DFT results

barium disilicide (BaSi2) (P63/mmc, #194) by r²SCAN => ΔEf -0.43 eV atom⁻¹; vs lab value: BaSi2 (Pnma): formation enthalpy -0.529 eV/atom (298 K)
Ca5(BO3)3F (Cm, #8) by r²SCAN => ΔEf -3.23 eV atom⁻¹
Na3HTe (P63/mmc, #194) by r²SCAN => ΔEf -0.78 eV atom⁻¹
Li3MgHf8Zr4N16 (Fmm2, #42) by r²SCAN => ΔEf -1.80 eV atom⁻¹
BiIrTe (P213, #198) by r2SCAN+rVV10 => ΔEf -0.30 eV atom⁻¹
molybdenum sulfide selenide (MoSeS) (P-6m2, #187) by r2SCAN+D4 => ΔEf -0.86 eV atom⁻¹
Ba3Al6Ge2O16 (P1, #1) by r²SCAN => ΔEf -2.98 eV atom⁻¹
AgNiCoO4 (P-1, #2) by r²SCAN => ΔEf -0.95 eV atom⁻¹
MgZnAsI (P3m1, #156) by r²SCAN => ΔEf -0.65 eV atom⁻¹
Rb4Bi4O11F (P4/mmm, #123) by r2SCAN+rVV10 => ΔEf -1.42 eV atom⁻¹
RaBeSiS4 (I-4, #82) by r²SCAN => ΔEf -1.43 eV atom⁻¹
AuS (P21/c) by r2SCAN+rVV10 => ΔEf -0.08 eV atom⁻¹